Simulation summary

211 MAX phase AlCV2, +1.5% uniaxial strain parallel to [1-100] / r2SCAN meta-GGA / lowest optical phonon at the zone centre (negative if imaginary): 111.3 cm⁻¹
CdPb3Te4 in No. 12 / DFT-LDA (remark: doubtful: the gap is so narrow that the bands may be crossed or inverted) / calculated band gap: 0.14 eV
HgSTe3Zn3 in No. 160 / Stillinger-Weber (force field) (remark: without LO-TO splitting) / top optical phonon: 398 cm-1
B2 AuMg in Pm-3m, +1.5% biaxial strain in the (001) plane / WC / density of states within about 0.2 eV of the Fermi level: 0.281 states/eV per atom / mean Fermi velocity: 13.65 10⁵ m/s / energy relative to the unstrained cell: 1.524 meV/atom / mean in-plane stress, positive in tension: 1.329 GPa
O6PbSr2Ti in No. 12 / SOGGA / volume: 13.1 Å³/atom
HfZrRu2Sb2 in P-4m2, +2.4% uniaxial strain along [110] / vdW-DF3-opt1 / volume: 20.7 Å³/atom
AsGe2Mg2P3 in No. 5 / HSE06 hybrid DFT / calculated band gap: 2.03 eV
BaCa2P2 in P-3m1, +1.5% uniaxial strain along [11-20] / GGA-PBEsol / lowest optical phonon at the zone centre (negative if imaginary): 80.37 cm⁻¹ / mean electronic relative permittivity: 7.059 / long-wavelength refractive index (mean over directions): 2.657
BaSe3Y2 in No. 164, constrained to the BaLa2Se3 lattice / HSE06 hybrid DFT / calculated band gap: 0.00 eV
Ba4SbICl4 in Cm, +0.5% uniaxial strain along [010] / GGA-PBEsol / static permittivity: 9.8
Ag3CuNi in No. 8, under an applied pressure of 8 GPa / MACE-MPA-0 (machine-learned potential) / lowest optical phonon at the zone centre (negative if imaginary): 107.5 cm⁻¹
Mo3Ti in No. 129 / r2SCAN meta-GGA / phonon-limited resistivity at 300 K: 8.8 μΩ cm